a short-circuited metal-insulator-metal stack (metal: Mo(110), insulator: wurtzite Al0.67Sc0.33N(0001)) (monodomain layer 6 cation planes thick, lower-fraction cation ordered into zigzag chains, abrupt junctions, bcc Mo strained to be commensurate with the layer) was studied in r2SCAN+rVV10 (remark: not checked against measurements; the film is so thin that its interfaces distort its middle), where its film-center-to-bulk ratio of out-of-plane polarization equals 103 %.
Within r2SCAN+rVV10, the short-circuited NiSi2(001)/wz-AlN(0001)/NiSi2(001) heterostructure with each electrode terminated by its Si plane (8 cation layers thick, fluorite-structure NiSi2 strained to match the film, single domain with abrupt interfaces) (remark: not checked against measurements; an electrode reconstructed) is found to have a film-center-to-bulk ratio of out-of-plane polarization of 101 %.
the short-circuited TiN(111)/wz-Al0.67Sc0.33N(0001)/TiN(111) heterostructure with each electrode terminated by its Ti plane (8 cation planes thick, ordered alloy with zigzag chains of the rarer cation, rock-salt TiN strained to fit the film, abrupt single-domain model, with 1/3 N removed for each outermost cation at its top interface, polarized away from the top interface) was studied in r2SCAN+rVV10 (remark: not checked against measurements; the electrode is strained by up to 5.6%), where its film-center-to-bulk ratio of out-of-plane polarization equals 107 %.
a short-circuited Pt(001)/BaTiO3(001)/Pt(001) capacitor with a tetragonal P4mm film (13 cation planes thick, ending in BaO, fcc Pt strained to fit the film, abrupt single-domain model) was studied in r2SCAN+rVV10 (remark: not checked against measurements), where its film-center-to-bulk ratio of out-of-plane polarization equals 114 %.
Within r2SCAN+rVV10, FE Hf0.5Zr0.5O2(111) (Pca2_1) between (111)-oriented iridium plates with no voltage across them (tFE = 6 cation layers, ordered alloy, Ir (FCC) strained to match the FE, single domain, abrupt metal/FE interfaces, P = 0 for cubic fluorite) (remark: not checked against measurements) is found to have a film-center-to-bulk ratio of out-of-plane polarization of 106 %.
the short-circuited Rh(111)/Pca2_1-Hf0.5Zr0.5O2(001)/Rh(111) heterostructure (tFE = 8 cation layers, ordered alloy, Rh (FCC) strained to match the FE, single domain, abrupt metal/FE interfaces, P = 0 for cubic fluorite) was studied in r2SCAN+rVV10 (remark: not checked against measurements; the electrode is strained by up to 5.4%), where its film-center-to-bulk ratio of out-of-plane polarization equals 108 %.
an MFM capacitor at V = 0 (film: Pca21 Hf0.5Zr0.5O2 (001), both electrodes: TiB2 (0001) with B termination) (single-domain ordered-alloy film of 8 cation layers, abrupt interfaces, AlB2-type TiB2 coherently strained to the film, cubic fluorite as the polarization reference) was studied in r2SCAN+rVV10 (remark: not checked against measurements), where its film-center-to-bulk ratio of out-of-plane polarization equals 120 %.
Within r2SCAN+rVV10, the short-circuited ZrN(111)/wz-Al0.75Sc0.25N(0001)/ZrN(111) heterostructure with each electrode terminated by its N plane (monodomain ordered-alloy slab of 8 cation planes, minority cations forming zigzag chains, NaCl-structure ZrN strained to be commensurate with the slab) (remark: not checked against measurements; an electrode reconstructed; an interface reacted) is found to have a film-center-to-bulk ratio of out-of-plane polarization of 97 %.
Within r2SCAN+rVV10, a shorted capacitor of wurtzite Al0.67Sc0.33N (0001) between Si-ended NiSi2(111) electrodes (8 cation planes thick, ordered alloy with zigzag chains of the rarer cation, fluorite-type NiSi2 strained to fit the film, abrupt single-domain model) (remark: not checked against measurements) is found to have a film-center-to-bulk ratio of out-of-plane polarization of 100 %.
Within r2SCAN+rVV10, a short-circuited Ag(001)/BaTiO3(001)/Ag(001) capacitor with a tetragonal P4mm film (17 cation planes thick, ending in TiO2, fcc Ag strained to fit the film, abrupt single-domain model) (remark: not checked against measurements; carriers spilled into the film in r2SCAN+rVV10, so barriers and fields reflect a pinned band edge, not the interface) is found to have a film-center-to-bulk ratio of out-of-plane polarization of 59 %.
a (001)-oriented polar orthorhombic HfO2 film (space group Pca2_1) between two short-circuited RhAl(110) electrodes (8-cation-layer monodomain film, abrupt interfaces, CsCl-type RhAl electrodes strained to match, cubic fluorite as the polarization reference) was studied in r2SCAN+rVV10 (remark: not checked against measurements), where its film-center-to-bulk ratio of out-of-plane polarization equals 110 %.
a short-circuited metal-insulator-metal stack (metal: Al(111), insulator: wurtzite Zn0.67Mg0.33O(0001)) (8 cation planes thick, ordered alloy with zigzag chains of the rarer cation, fcc Al strained to fit the film, single domain) was studied in r2SCAN+rVV10 (remark: not checked against measurements; an electrode reconstructed; an interface reacted; carriers spilled into the film in r2SCAN+rVV10, so barriers and fields reflect a pinned band edge, not the interface), where its film-center-to-bulk ratio of out-of-plane polarization equals 100 %.
Within r2SCAN+rVV10, the short-circuited W(110)/Pca2_1-Hf0.5Zr0.5O2(001)/W(110) heterostructure (8-cation-plane ordered alloy film, ε_biaxial = +2%, W (bcc) strained to match, abrupt contacts, single-domain state, P vs. cubic fluorite) (remark: not checked against measurements) is found to have a film-center-to-bulk ratio of out-of-plane polarization of 114 %.
Within r2SCAN+rVV10, a short-circuited metal-insulator-metal stack (metal: W(110), insulator: wurtzite Al0.67Sc0.33N(0001)) (monodomain layer 6 cation planes thick, lower-fraction cation ordered into zigzag chains, abrupt junctions, bcc W strained to be commensurate with the layer) (remark: not checked against measurements; the film is so thin that its interfaces distort its middle) is found to have a film-center-to-bulk ratio of out-of-plane polarization of 104 %.
the short-circuited Mo(110)/Pca2_1-Hf0.5Zr0.5O2(001)/Mo(110) heterostructure (8 cation planes thick, ordered alloy, bcc Mo strained to fit the film, abrupt single-domain model, polarization counted from cubic fluorite, with Ta in place of all the outermost cations and 1/2 O added for each outermost cation at its top interface, polarized away from the top interface) was studied in r2SCAN+rVV10 (remark: not checked against measurements), where its film-center-to-bulk ratio of out-of-plane polarization equals 89 %.
a shorted capacitor of tetragonal (P4mm) PbTiO3 (001) between Co-ended CoAl(001) electrodes (17 cation planes thick, ending in TiO2, CsCl-type CoAl strained to fit the film, abrupt single-domain model) was studied in r2SCAN+rVV10 (remark: not checked against measurements; carriers spilled into the film in r2SCAN+rVV10, so barriers and fields reflect a pinned band edge, not the interface), where its film-center-to-bulk ratio of out-of-plane polarization equals 81 %.
a P4mm PbZr0.5Ti0.5O3(001) slab between two IrO2-terminated SrIrO3(001) electrodes held at the same potential (17 cation planes thick, ending in PbO, ordered alloy, cubic perovskite SrIrO3 strained to fit the film, abrupt single-domain model) was studied in r2SCAN+rVV10 (remark: not checked against measurements), where its film-center-to-bulk ratio of out-of-plane polarization equals 90 %.
Within r2SCAN+rVV10, a shorted capacitor of tetragonal (P4mm) KNbO3 (001) between Al(001) electrodes (17 cation planes thick, ending in KO, fcc Al strained to fit the film, abrupt single-domain model) (remark: not checked against measurements; an electrode reconstructed; carriers spilled into the film in r2SCAN+rVV10, so barriers and fields reflect a pinned band edge, not the interface) is found to have a film-center-to-bulk ratio of out-of-plane polarization of 54 %.
a short-circuited metal-insulator-metal stack (metal: W(110), insulator: wurtzite AlN(0001)) (10-cation-layer monodomain film, abrupt interfaces, body-centered cubic tungsten strained to match) was studied in r2SCAN+rVV10 (remark: not checked against measurements), where its film-center-to-bulk ratio of out-of-plane polarization equals 101 %.
Within r2SCAN+rVV10, an MFM capacitor at V = 0 (film: Pca21 Hf0.5Zr0.5O2 (001), both electrodes: TiN (111) with Ti termination) (ordered alloy slab spanning 8 cation planes, NaCl-structure TiN constrained to the film's in-plane lattice, one domain, abrupt interfaces, 1/6 extra oxygen per outermost cation at the top interface, P referenced to cubic fluorite and pointing away from that interface) (remark: not checked against measurements; the film became distorted at an interface) is found to have a film-center-to-bulk ratio of out-of-plane polarization of 92 %.
wurtzite GaN(0001) sandwiched between short-circuited B-terminated TiB2(0001) electrodes (tFE = 8 cation layers, TiB2 (AlB2 type) strained to match the FE, single domain, abrupt metal/FE interfaces) was studied in r2SCAN+rVV10 (remark: not checked against measurements; the electrode is strained by up to 5.2%; carriers spilled into the film in r2SCAN+rVV10, so barriers and fields reflect a pinned band edge, not the interface), where its film-center-to-bulk ratio of out-of-plane polarization equals 102 %.
Within r2SCAN+rVV10, FE HfO2(111) (Pca2_1) between (111)-oriented iridium plates with no voltage across them (sharp-interface monodomain model, 6 cation planes, fcc Ir strained to the film's in-plane cell, cubic fluorite reference for P) (remark: not checked against measurements) is found to have a film-center-to-bulk ratio of out-of-plane polarization of 104 %.
Within r2SCAN+rVV10, a shorted capacitor of polar (Pca21) Hf0.5Zr0.5O2 (001) between Ru(0001) electrodes (8 cation planes thick, ordered alloy, hcp Ru strained to fit the film, abrupt single-domain model, polarization counted from cubic fluorite) (remark: not checked against measurements; the electrode is strained by up to 5.9%) is found to have a film-center-to-bulk ratio of out-of-plane polarization of 107 %.
a shorted capacitor of tetragonal (P4mm) BaTiO3 (001) between Ru-ended RuAl(001) electrodes (17 cation planes thick, ending in BaO, CsCl-type RuAl strained to fit the film, abrupt single-domain model) was studied in r2SCAN+rVV10 (remark: not checked against measurements; the electrode is strained by up to 5.9%; carriers spilled into the film in r2SCAN+rVV10, so barriers and fields reflect a pinned band edge, not the interface), where its film-center-to-bulk ratio of out-of-plane polarization equals 91 %.